First-principles data

1. gaseous PdCp2, name: bis(cyclopentadienyl)palladium: G0W0@ωB97X-D3(BJ)//ωB97X-D3(BJ) (remark: not checked against measurements; a ground state's spin is unsure) binding energy of occupied level 1 (counted from the highest, with levels of like energy grouped) 6.3 eV, binding energy of occupied level 2 (counted from the highest, with levels of like energy grouped) 8.2 eV, binding energy of occupied level 3 (counted from the highest, with levels of like energy grouped) 8.8 eV, binding energy of occupied level 4 (counted from the highest, with levels of like energy grouped) 9.3 eV, binding energy of occupied level 5 (counted from the highest, with levels of like energy grouped) 9.9 eV, binding energy of occupied level 6 (counted from the highest, with levels of like energy grouped) 9.9 eV